DFT results

We ran r2SCAN with HSE06 band edges on Zr vacancy in Sr2Zr7O16 (R-3) (site 18f at 0.0 0.37 0.89, in the growth that favours it most) and found that its formation energy with Fermi level at valence band top (charge +4) is 3.25 eV, its formation energy with Fermi level at valence band top (charge +3) is 2.98 eV, its formation energy with Fermi level at valence band top (charge +1) is 4.43 eV, its formation energy with Fermi level at valence band top (charge 0) is 5.91 eV, its formation energy with Fermi level at valence band top (charge -1) is 7.67 eV and its formation energy with Fermi level at valence band top (charge -3) is 11.71 eV.